Calculated properties

## ordered SrS0.5Se0.5 (space group R3m, rhombohedral)
SCAN results
ΔE relative to P4/mmm: 85.80 meV atom⁻¹

## Nb3Ru (space group Fm-3m)
RPA@r2SCAN results
ΔE relative to P4/mmm: 16.44 meV atom⁻¹

## InNb3 (space group Cmcm, orthorhombic)
PET-OMat-S (machine-learned potential) results
ΔE relative to P4/mmm: 10.53 meV atom⁻¹

## InTa3 (space group Pm-3n, cubic)
HSE06 results
remark: doubtful: it includes the strain energy of another functional's geometry
ΔE relative to P4/mmm: 103.5 meV atom⁻¹

## BaSrTe2 (space group R-3m)
GGA-PBEsol results
ΔE relative to P4/mmm: -17.29 meV atom⁻¹